Simulation summary

crystal  symmetry  case  method  remark  result
MgPbSSe  R3m, rhombohedral  -  PBE  -  electron band mass 0.29 m_0
GaAl2  P-3m1, trigonal  +2.4% biaxial strain in the (0001) plane  PBEsol  doubtful: the k-mesh, or the interpolation on it, may be too coarse  unit cell dimension c 6.863 Å; mass density 4.018 g/cc; average distance from each atom to its closest neighbor 2.836 Å; min. Ga–1NN distance 2.856 Å; longest Ga–X distance (X = first-shell neighbor) 2.933 Å; lattice strain perpendicular to the (0001) planes -2.469 %
GaBP2  P-4m2  at 1.5 GPa  MACE-MPA-0 (machine-learned potential)  -  min. optical phonon freq. at Γ (imag. as negative) 149.9 cm-1
NiCu  Cmmm, orthorhombic  -  EAM (force field)  -  volume 11.6 Å³ per atom